compound & case & method & remark & forward reaction barrier, Ea,fwd [eV] & reverse barrier from the adsorbed products [eV] \\
\hline
otherwise clean Si(001)-2×1 & reaction F* + H* → HF(g) (recombinative desorption) at the two atoms of one dimer (Ge-F and Ge-H), 2.36 nm² cell & r²SCAN+rVV10 & this method missed its lab check on barriers & 1.71 & 0.37 \\